First-principles data

| Formula | Space group | Case | Theory | Remark | Mean electron effective mass [m_e] |
|---|---|---|---|---|---|
| ordered AlP0.4As0.6 | R3m, no. 160 | - | vdW-DF2 | - | 0.36 |
| Y2TaNbO8 | P2, no. 3 | - | SCAN | - | 3.53 |
| CaPbS2 | R-3m, no. 166 | - | rSCAN | - | 0.30 |
| GaAlAsSb | P3m1, no. 156 | - | r²SCAN | - | 0.17 |
| Li4ZnCdCl8 | F-43m, no. 216 | - | PBE | - | 0.42 |
| ZrSn3Se2S6 | C2/m, no. 12 | - | PBE+D3(BJ) | - | 0.53 |
| CdMg4ZnSe6 | P3m1 | - | r2SCAN+D4 | - | 0.19 |
| CdMnCl4 | - | nanosheet | WC | doubtful | 1.38 |
| 1T-stannic selenide | P-3m1, no. 164 | nanosheet, 2L | PBE+D3(BJ) | - | 0.31 |
| Lu6AlGaO12 | R-3 | - | LDA | - | 0.47 |
| Mg2Ag4SiGeTe8 | C2 | - | PBEsol | - | 0.08 |
| Al12As9Sb2P | Pm, no. 6 | - | PBE | - | 0.20 |
| Sc5InO9 | Cm, no. 8 | - | PBEsol | doubtful | 1.12 |
| ordered GaSe0.75S0.25 | Cm, no. 8 | nanosheet, 2L | r2SCAN+D3(BJ) | doubtful | 0.33 |
| Al2In4P2As3Sb | P1, no. 1 | - | r2SCAN+D4 | - | 0.11 |
| In2SiGeO7 | Cm, no. 8 | - | PBE | - | 0.30 |